Calculated properties

Calculations on Gd6WO12 in No. 148 with DFT (r2SCAN) yield an average spin moment per Gd atom including induced moments of 7 μB.
Calculations on TiVMn in No. 74 with DFT (r2SCAN) yield a titanium 3d occupation number per atom of 2.9, a Ti 3d-band center vs. EF (occupied states) of -1.38 eV, a vanadium 3d occupation number per atom of 4.0, a V 3d-band center vs. EF (occupied states) of -1.73 eV, a manganese 3d occupation number per atom of 5.8 and a Mn 3d-band center vs. EF (occupied states) of -2.20 eV.
With DFT (r2SCAN), we obtain for SrCaSi4 in No. 164 an intensity reflection coefficient at 450 nm of 38 %, an intensity reflection coefficient at 550 nm of 44 %, an intensity reflection coefficient at 633 nm of 43 % and an intensity reflection coefficient at 650 nm of 42 %.
Calculations on Ni4ZnIn in No. 12 with DFT (r2SCAN) yield a volume of 12.3 Å³/atom.